Computed values

r²SCAN run on B2Na2O6Ti (C2/m, monoclinic) finished: density-of-states mass of conduction electrons = 2.9 m₀, effective density of states for electrons at T = 300 K = 1.3e+20 per cm³, gap to the next-higher conduction band = 0.31 eV, hole mass = 2.5 m₀, density of states effective mass of holes = 4.3 m₀, effective density of states at the valence band edge at 300 K = 2.2e+20 per cm³
r²SCAN run on ClNSr2 (R-3m, rhombohedral) finished: density-of-states mass of conduction electrons = 1.3 m₀, effective density of states for electrons at T = 300 K = 3.7e+19 per cm³, gap to the next-higher conduction band = 2.01 eV, hole mass = 12 m₀, density of states effective mass of holes = 22 m₀, effective density of states at the valence band edge at 300 K = 2.6e+21 per cm³
r²SCAN run on BiCuO2 (P6_3/mmc, hexagonal) finished: density-of-states mass of conduction electrons = 0.42 m₀, effective density of states for electrons at T = 300 K = 6.9e+18 per cm³, gap to the next-higher conduction band = 0.73 eV, hole mass = 1.6 m₀, density of states effective mass of holes = 2.8 m₀, effective density of states at the valence band edge at 300 K = 1.2e+20 per cm³
r²SCAN run on LiCuNp2O2Te2 (P-4m2) finished: density-of-states mass of conduction electrons = 2.7 m₀, effective density of states for electrons at T = 300 K = 1.1e+20 per cm³, energy offset of the next same-spin conduction band = 0.02 eV, hole mass = 6.9 m₀, density of states effective mass of holes = 11 m₀, effective density of states at the valence band edge at 300 K = 9.6e+20 per cm³
r²SCAN run on CeLi8S6 (R-3, rhombohedral) finished: density-of-states mass of conduction electrons = 42 m₀, effective density of states for electrons at T = 300 K = 6.9e+21 per cm³, gap to the next-higher conduction band = 0.13 eV, hole mass = 3.2 m₀, density of states effective mass of holes = 8.0 m₀, effective density of states at the valence band edge at 300 K = 5.7e+20 per cm³
r²SCAN run on BiLi3Se6Y2 (C2/m, monoclinic) finished: density-of-states mass of conduction electrons = 1.2 m₀, effective density of states for electrons at T = 300 K = 3.2e+19 per cm³, gap to the next-higher conduction band = 0.16 eV, hole mass = 1.0 m₀, density of states effective mass of holes = 3.1 m₀, effective density of states at the valence band edge at 300 K = 1.3e+20 per cm³
r2SCAN+U run on CdCsF6Mo (Imma, orthorhombic) finished: density-of-states mass of conduction electrons = 0.60 m₀, effective density of states for electrons at T = 300 K = 1.2e+19 per cm³, energy offset of the next same-spin conduction band = 1.11 eV, density of states effective mass of holes = 21 m₀, effective density of states at the valence band edge at 300 K = 2.4e+21 per cm³, energy separation to the next valence band of the same spin = 0.20 eV
r2SCAN+U run on F5Fe6O7 (P1, triclinic) finished: density-of-states mass of conduction electrons = 1.9 m₀, effective density of states for electrons at T = 300 K = 6.5e+19 per cm³, energy offset of the next same-spin conduction band = 1.67 eV, energy offset to the CBM of the other spin channel = 1.35 eV, hole mass = 4.0 m₀, density of states effective mass of holes = 4.9 m₀
r2SCAN+rVV10 run on Li2NpSbTe4 (P2/m, monoclinic) finished: density-of-states mass of conduction electrons = 0.48 m₀, effective density of states for electrons at T = 300 K = 8.5e+18 per cm³, energy offset of the next same-spin conduction band = 0.00 eV, hole mass = 0.52 m₀, density of states effective mass of holes = 1.4 m₀, effective density of states at the valence band edge at 300 K = 4e+19 per cm³
r2SCAN+rVV10 run on I4InNa (P2_1/c, monoclinic) finished: density-of-states mass of conduction electrons = 1.4 m₀, effective density of states for electrons at T = 300 K = 4e+19 per cm³, gap to the next-higher conduction band = 0.00 eV, hole mass = 2.4 m₀, density of states effective mass of holes = 3.1 m₀, effective density of states at the valence band edge at 300 K = 1.3e+20 per cm³
r2SCAN+rVV10 run on K2TlRhCl6 (R-3) finished: density-of-states mass of conduction electrons = 4.7 m₀, effective density of states for electrons at T = 300 K = 2.5e+20 per cm³, gap to the next-higher conduction band = 0.00 eV, hole mass = 3.8 m₀, density of states effective mass of holes = 8.3 m₀, effective density of states at the valence band edge at 300 K = 6e+20 per cm³
r²SCAN run on CuNpO6Pb2 (C2/m, monoclinic) finished: density-of-states mass of conduction electrons = 6.0 m₀, effective density of states for electrons at T = 300 K = 3.7e+20 per cm³, energy offset of the next same-spin conduction band = 0.58 eV, hole mass = 3.1 m₀, density of states effective mass of holes = 2.8 m₀, effective density of states at the valence band edge at 300 K = 1.2e+20 per cm³
r2SCAN+U run on GeLaMnO5 (P-1, triclinic) finished: density-of-states mass of conduction electrons = 4.9 m₀, effective density of states for electrons at T = 300 K = 2.7e+20 per cm³, energy offset of the next same-spin conduction band = 1.05 eV, hole mass = 3.9 m₀, density of states effective mass of holes = 6.1 m₀, effective density of states at the valence band edge at 300 K = 3.8e+20 per cm³
r2SCAN+U+rVV10 run on Ba2Cl6Fe (P2_1/c, monoclinic) finished: density-of-states mass of conduction electrons = 20 m₀, effective density of states for electrons at T = 300 K = 2.3e+21 per cm³, energy offset of the next same-spin conduction band = 0.16 eV, hole mass = 27 m₀, density of states effective mass of holes = 12 m₀, effective density of states at the valence band edge at 300 K = 1e+21 per cm³
r2SCAN+rVV10 run on PaRb2S6Y2 (C2/m, monoclinic) finished: density-of-states mass of conduction electrons = 1.9 m₀, effective density of states for electrons at T = 300 K = 6.5e+19 per cm³, energy offset of the next same-spin conduction band = 0.03 eV, energy offset to the CBM of the other spin channel = 0.10 eV, density of states effective mass of holes = 11 m₀, effective density of states at the valence band edge at 300 K = 9.1e+20 per cm³
r2SCAN+U run on UCmO4 (R-3m, rhombohedral) finished: density-of-states mass of conduction electrons = 7.5 m₀, effective density of states for electrons at T = 300 K = 5.1e+20 per cm³, energy offset of the next same-spin conduction band = 0.03 eV, hole mass = 3.9 m₀, density of states effective mass of holes = 4.1 m₀, effective density of states at the valence band edge at 300 K = 2.1e+20 per cm³
r²SCAN run on H7K2Mo (C2/c, monoclinic) finished: density-of-states mass of conduction electrons = 7.1 m₀, effective density of states for electrons at T = 300 K = 4.7e+20 per cm³, energy offset of the next same-spin conduction band = 0.00 eV, energy offset to the CBM of the other spin channel = 1.51 eV, hole mass = 2.4 m₀, density of states effective mass of holes = 8.2 m₀
r²SCAN run on O9Sr3W2 (R-3c, rhombohedral) finished: density-of-states mass of conduction electrons = 11 m₀, effective density of states for electrons at T = 300 K = 9.3e+20 per cm³, gap to the next-higher conduction band = 0.00 eV, hole mass = 3.0 m₀, density of states effective mass of holes = 2.8 m₀, effective density of states at the valence band edge at 300 K = 1.2e+20 per cm³
r²SCAN run on MgHf(SO4)3 (R3c) finished: density-of-states mass of conduction electrons = 9.2 m₀, effective density of states for electrons at T = 300 K = 7e+20 per cm³, gap to the next-higher conduction band = 0.00 eV, hole mass = 8.4 m₀, density of states effective mass of holes = 5.5 m₀, effective density of states at the valence band edge at 300 K = 3.2e+20 per cm³
r²SCAN run on KAgCrO4 (P21/m) finished: density-of-states mass of conduction electrons = 4.6 m₀, effective density of states for electrons at T = 300 K = 2.4e+20 per cm³, gap to the next-higher conduction band = 0.11 eV, hole mass = 6.7 m₀, density of states effective mass of holes = 11 m₀, effective density of states at the valence band edge at 300 K = 9.3e+20 per cm³
r²SCAN run on GaO6PmTe (P-31c, trigonal) finished: density-of-states mass of conduction electrons = 0.48 m₀, effective density of states for electrons at T = 300 K = 8.4e+18 per cm³, gap to the next-higher conduction band = 0.80 eV, hole mass = 6.0 m₀, density of states effective mass of holes = 15 m₀, effective density of states at the valence band edge at 300 K = 1.5e+21 per cm³
r2SCAN+rVV10 run on K2SmTmTe4 (P2/m) finished: density-of-states mass of conduction electrons = 0.99 m₀, effective density of states for electrons at T = 300 K = 2.5e+19 per cm³, gap to the next-higher conduction band = 0.03 eV, hole mass = 0.51 m₀, density of states effective mass of holes = 1.0 m₀, effective density of states at the valence band edge at 300 K = 2.5e+19 per cm³
r2SCAN+U run on O3ScTi (R-3, rhombohedral) finished: density-of-states mass of conduction electrons = 8.5 m₀, effective density of states for electrons at T = 300 K = 6.2e+20 per cm³, energy offset of the next same-spin conduction band = 0.02 eV, hole mass = 14 m₀, density of states effective mass of holes = 19 m₀, effective density of states at the valence band edge at 300 K = 2e+21 per cm³
r2SCAN+rVV10 run on AcCs3Se6Sm2 (C2/m, monoclinic) finished: density-of-states mass of conduction electrons = 1.1 m₀, effective density of states for electrons at T = 300 K = 3.1e+19 per cm³, gap to the next-higher conduction band = 0.36 eV, hole mass = 0.95 m₀, density of states effective mass of holes = 1.7 m₀, effective density of states at the valence band edge at 300 K = 5.8e+19 per cm³
r2SCAN+rVV10 run on Cs3O6RbSe2 (P-3m1, trigonal) finished: density-of-states mass of conduction electrons = 4.7 m₀, effective density of states for electrons at T = 300 K = 2.5e+20 per cm³, gap to the next-higher conduction band = 0.00 eV, hole mass = 4.7 m₀, density of states effective mass of holes = 9.9 m₀, effective density of states at the valence band edge at 300 K = 7.8e+20 per cm³
r²SCAN run on F4PuRb (Pnma, orthorhombic) finished: density-of-states mass of conduction electrons = 45 m₀, effective density of states for electrons at T = 300 K = 7.5e+21 per cm³, energy offset of the next same-spin conduction band = 0.00 eV, density of states effective mass of holes = 36 m₀, effective density of states at the valence band edge at 300 K = 5.4e+21 per cm³, energy separation to the next valence band of the same spin = 0.00 eV
r²SCAN run on Hf2N2O (P1, triclinic) finished: density-of-states mass of conduction electrons = 0.72 m₀, effective density of states for electrons at T = 300 K = 1.5e+19 per cm³, gap to the next-higher conduction band = 0.55 eV, hole mass = 1.7 m₀, density of states effective mass of holes = 3.2 m₀, effective density of states at the valence band edge at 300 K = 1.4e+20 per cm³
r²SCAN run on Fr3RbTe2O8 (P-3m1) finished: density-of-states mass of conduction electrons = 0.50 m₀, effective density of states for electrons at T = 300 K = 8.9e+18 per cm³, gap to the next-higher conduction band = 0.94 eV, hole mass = 9.0 m₀, density of states effective mass of holes = 11 m₀, effective density of states at the valence band edge at 300 K = 8.8e+20 per cm³
r2SCAN+rVV10 run on Fr2AgCmCl6 (Fm-3m, cubic) finished: density-of-states mass of conduction electrons = 18 m₀, effective density of states for electrons at T = 300 K = 1.9e+21 per cm³, energy offset of the next same-spin conduction band = 0.14 eV, energy offset to the CBM of the other spin channel = 0.57 eV, hole mass = 0.84 m₀, density of states effective mass of holes = 4.6 m₀
r2SCAN+rVV10 run on AlBiCl4Te (I-4, tetragonal) finished: density-of-states mass of conduction electrons = 4.3 m₀, effective density of states for electrons at T = 300 K = 2.3e+20 per cm³, gap to the next-higher conduction band = 0.06 eV, hole mass = 9.6 m₀, density of states effective mass of holes = 11 m₀, effective density of states at the valence band edge at 300 K = 8.9e+20 per cm³
r2SCAN+rVV10 run on Ca6Bi3P (P21/c) finished: density-of-states mass of conduction electrons = 0.17 m₀, effective density of states for electrons at T = 300 K = 1.8e+18 per cm³, gap to the next-higher conduction band = 0.06 eV, hole mass = 0.92 m₀, density of states effective mass of holes = 1.0 m₀, effective density of states at the valence band edge at 300 K = 2.5e+19 per cm³
r²SCAN run on RbLiF3 (P21/c) finished: density-of-states mass of conduction electrons = 38 m₀, effective density of states for electrons at T = 300 K = 5.8e+21 per cm³, gap to the next-higher conduction band = 0.00 eV, hole mass = 8.2 m₀, density of states effective mass of holes = 19 m₀, effective density of states at the valence band edge at 300 K = 2e+21 per cm³